First-principles data

We ran PET-OMAD-S (machine-learned potential) on In2GaAl2Sb5 (No. 8) (remark: without LO-TO splitting) and found that its highest optical phonon frequency at Γ is 307 cm-1.
We ran PET-OMat-S+D3(BJ) (machine-learned potential) on chalcopyrite CdSiAs2 (I-42d) (remark: without LO-TO splitting) and found that its highest optical phonon frequency at Γ is 387 cm-1.
In experiments on unstrained TiO2 (rutile, P42/mnm), the highest zone-centre phonon is 826 cm⁻¹ (B2g, highest Raman-active mode). We ran rigid-ion Morse (force field) on alpha-PbO2-type titanium dioxide (under uniaxial strain of -0.5% in the [001] direction) (remark: without LO-TO splitting) and found that its highest optical phonon frequency at Γ is 854 cm-1.
When FeCoSi (P-3m1) is calculated with PET-OMat-S (machine-learned potential) (remark: without LO-TO splitting), the highest optical phonon frequency at Γ is 348 cm-1.